{"formula": "non-crystalline InGaZnO4", "case": "O atom (bonded to 2 In and 2 Zn; to 2 In and 1 Zn without the defect; 2.93 Å from the defect) at an O vacancy (charge +2; the missing O was bonded to 2 Ga and 1 Zn; nearest metals Ga at 2.1 Å, Zn at 2.2 Å, Ga at 2.6 Å, Zn at 3.0 Å and In at 3.2 Å)", "xc": "HSE06 on r2SCAN geometries", "remark": "such values missed their lab check; a learned potential made the glass", "quadrupole coupling C_Q of ¹⁷O [MHz]": 2.53}